First-principles data

Crystal & Space group & Case & Method & Remark & Result \\
\hline
HfMoSn$_2$S$_8$ & C2/m & +0.8% biaxial strain in the (001) plane & r2SCAN & - & lattice parameter a 12.71 angstrom; unit-cell parameter b 7.474 angstrom; unit cell dimension c 7.079 angstrom; ρ 4.558 g/cm³; average distance from each atom to its closest neighbor 2.488 angstrom; shortest Hf–X distance (X in the first shell) 2.544 angstrom \\
SrY2S3 & P-3m1 & P-3m1 order with 17% unlike pairs & MACE-MPA-0 (machine-learned potential) & - & energy relative to the P$\bar{3}$m1 ordering with 33% unlike pairs 9.664 meV atom⁻¹ \\
TaCo & P4/nmm & on the lattice of TaRh & PBEsol & - & magnetic moment per atom 0.30 μB per atom \\
Cd2Al2Se3Te2 & P-3m1 & - & rev-vdW-DF2 & without LO-TO splitting & ω$_{max}$(Γ) 438 cm^-1 \\